We ran LAK on r²SCAN geometries on a Zn atom (bonded to 5 O at 1.95 to 2.29 Å) in non-crystalline InGaZnO4 formed by cooling at 270 kelvin per picosecond (non-defective cell, melt-quench realization 3) (remark: such values missed their lab check; a learned potential made the glass; the sign means little, as η is near 1) and found that its ⁶⁷Zn quadrupole coupling constant (C_Q) is 22.1 MHz.